Simulation summary

We ran r2SCAN ΔSCF on an In atom (with a share of the trapped electrons; neighbours O at 2.09, 2.11, 2.23 and 2.39 Å; nearest metal In at 2.87 Å; 3.2 Å from the defect) at interstitial H (charge -1; as a hydroxyl; nearest metals Ga at 2.3 Å, Zn at 2.6 Å, In at 2.8 Å, In at 2.8 Å and Zn at 2.9 Å) in a-InGaZnO4 (low density, 5.53 g/cc) (remark: not checked against measurements; a learned potential made the glass; it may ionize in a larger cell; metals trap two of the electrons, and in HSE06 such forms are almost never as stable as charge +1; includes a lasting rearrangement of the glass; without the cell's charged background, about 0.2 eV higher per unit of positive charge) and found that its In 3d core-level binding energy shift relative to the In average in the defect-free film is -0.56 eV.